Simulation summary

We ran PET-OMat-S (machine-learned potential) on orthorhombic Ti$_{2}$V$_{2}$Si$_{3}$Hf (space group Pmmm, no. 47) and found that its frequency of the lowest Γ-point optical mode (negative values denote imaginary frequencies) is 91.84 1/cm.